First-principles data

1. HgHfSe2 (space group P-3m1): r2SCAN+rVV10 mass density 8.07 g/cc, formation energy with respect to competing phases 60 meV/atom, E_coh 4.31 eV per atom
2. tungsten aluminum silicide W2Al3Si (space group C2221, No. 20), (111)-oriented surface: r2SCAN specific surface energy 2.1 J/m²